DFT results

When HfTaTi<sub>2</sub>N<sub>4</sub> (space group Cmmm) is calculated with rSCAN, the average DOS within approximately ±0.2 eV of the Fermi level is 0.417 states/eV per atom.
We ran HSE06 hybrid DFT on NiCuSb<sub>2</sub> (space group P-3m1) (-2% biaxial strain in the (11-20) plane) and found that its average DOS within approximately ±0.2 eV of the Fermi level is 0.271 states/eV per atom, its average Fermi velocity is 9.470 10⁵ m/s, its energy relative to the unstrained structure is 7.935 meV/atom and its half-trace of the in-plane stress tensor (compression negative) is -3.526 GPa.
When In (space group Cmcm) is calculated with rSCAN (remark: doubtful: the k-mesh, or the interpolation on it, may be too coarse), the average DOS within approximately ±0.2 eV of the Fermi level is 0.461 states/eV per atom.
When SrZrAg<sub>2</sub>Zn<sub>2</sub> (space group P-3m1) is calculated with DFT-LDA, the average DOS within approximately ±0.2 eV of the Fermi level is 0.647 states/eV per atom.
When A15 Cr<sub>3</sub>Si (-2.4% biaxial strain in the (110) plane) is calculated with rSCAN, the average DOS within approximately ±0.2 eV of the Fermi level is 0.635 states/eV per atom.
When NiMgGe (space group P4/nmm) (on the lattice of NiAlGe) is calculated with DFT-LDA, the average DOS within approximately ±0.2 eV of the Fermi level is 0.490 states/eV per atom.
We ran DFT (PBEsol) on FeSnF<sub>6</sub> (space group R-3) and found that its average DOS within approximately ±0.2 eV of the Fermi level is 0.607 states/eV per atom, its DOS spin polarization near E<sub>F</sub> is -94.92 % and its maximum site-projected spin moment is 3.597 Bohr magnetons.
We ran DFT-LDA on HfZrNiSi3 (space group Amm2, orthorhombic) (keeping the HfTiNiSi3 lattice) and found that its average DOS within approximately ±0.2 eV of the Fermi level is 0.552 states/eV per atom.
When K<sub>2</sub>SnNbO<sub>6</sub> (space group Fm-3m) is calculated with rSCAN, the average DOS within approximately ±0.2 eV of the Fermi level is 0.503 states/eV per atom.
We ran HSE06 hybrid DFT on Sr<sub>2</sub>Ag<sub>3</sub>In (space group Cm) (at 3 GPa) and found that its average DOS within approximately ±0.2 eV of the Fermi level is 0.481 states/eV per atom.
When Hf<sub>6</sub>CNO (space group P312) is calculated with DFT-LDA, the average DOS within approximately ±0.2 eV of the Fermi level is 0.667 states/eV per atom.
We ran r2SCAN+rVV10 on MnNiP4 (space group P2/m) and found that its average DOS within approximately ±0.2 eV of the Fermi level is 0.128 states/eV per atom.